DFT results

Br$_7$In$_3$Pa in No. 8; r²SCAN+rVV10; Pa atomic magnetic moment μ(Pa) 0.96 μ_B
As$_4$CoRh$_3$ in No. 6; DFT-r2SCAN; Co atomic magnetic moment μ(Co) 1.05 μ_B
NbSn$_2$Ti$_3$ in No. 65; DFT-r2SCAN; Nb atomic magnetic moment μ(Nb) -0.06 μ_B
KMgMoCl6 in P-31c; r²SCAN+U+rVV10; Mo atomic magnetic moment μ(Mo) 2.16 μ_B
Co$_7$Fe$_2$Ni in No. 12; DFT-r2SCAN; Fe atomic magnetic moment μ(Fe) 2.92 μ_B; Ni atomic magnetic moment μ(Ni) 0.80 μ_B
Br$_5$Cs$_2$INb in No. 107; r²SCAN+rVV10; Nb atomic magnetic moment μ(Nb) 0.70 μ_B
Br$_6$Sn$_2$V in No. 14; r²SCAN+U+rVV10; V atomic magnetic moment μ(V) 2.56 μ_B
CuFeO$_6$Te in No. 102; r²SCAN+U; Cu atomic magnetic moment μ(Cu) -0.99 μ_B; Fe atomic magnetic moment μ(Fe) 3.94 μ_B
HgMn$_3$O$_7$ in No. 148; r²SCAN+U; Mn atomic magnetic moment μ(Mn) 2.60 μ_B
CuRbS$_3$U in No. 63; DFT-r2SCAN; U atomic magnetic moment μ(U) 1.91 μ_B
Eu$_3$NSb in No. 221; r²SCAN+rVV10; Eu atomic magnetic moment μ(Eu) 6.64 μ_B; Sb atomic magnetic moment μ(Sb) -0.14 μ_B; N atomic magnetic moment μ(N) -0.30 μ_B
MnPd6Cu2 in C2/m; DFT-r2SCAN; Mn atomic magnetic moment μ(Mn) 4.09 μ_B; Cu atomic magnetic moment μ(Cu) 0.03 μ_B